Calculated properties

TiSi3C4 in P3m1 by DFT-PBE -> bulk modulus 195 GPa
TiTaGe2 in R-3m by MACE-MPA-0 (machine-learned potential) (remark: without LO-TO splitting) -> top optical phonon 249 cm-1
C14 Laves phase Fe2Nb by DFT-PBE -> density 8.684 g/cm³, mean distance to the nearest neighbour 2.528 Å, lattice constant a 4.799 Å, lattice constant c 7.847 Å, mean distance from the Nb site to its 16 nearest neighbours 2.845 Å; vs measured: a = 4.82, c = 7.87 Å (MgZn2 type (C14))
Hg3S2Se in I-4m2 by PBE+D3(BJ) (remark: without LO-TO splitting) -> top optical phonon 255 cm-1
L10 PdCo, (001) in-plane biaxial strain of -1% by DFT-PBEsol -> lattice constant a 2.603 Å, lattice constant c 3.728 Å, density 10.87 g/cm³, mean distance to the nearest neighbour 2.603 Å, shortest distance from Pd to its first shell of neighbours 2.603 Å, longest distance from Pd to its first shell of neighbours 2.619 Å
VKOTe in Pmm2 by SevenNet-0 (machine-learned potential) (remark: doubtful: it relaxed to a cell whose proportions differ from the given one's by over 8%) -> lowest optical phonon at the zone centre (negative if imaginary) 35.12 cm⁻¹
CuPt-ordered GaP0.5As0.5 in R3m by vdW-DF2 -> lowest optical phonon at the zone centre (negative if imaginary) 68.71 cm⁻¹
Cd5S4Se in R3m by DFT-PBEsol -> volume 25.5 Å³/atom
Cu2PF in P-4m2 by SevenNet-0 (machine-learned potential) (remark: without LO-TO splitting) -> top optical phonon 367 cm-1
Ni2CoIrSi4 in Pm, (001) in-plane biaxial strain of +3% by DFT-PBEsol -> longest distance from Si to its first shell of neighbours 2.766 Å, strain normal to the (001) plane -2.761 %
ScAlN2 in P3m1 by LAK -> theoretical smallest direct gap 3.630 eV
Mo2HfN3 in P-6m2 by DFT-PBE -> density of states within about 0.4 eV of the Fermi level 0.414 states/eV per atom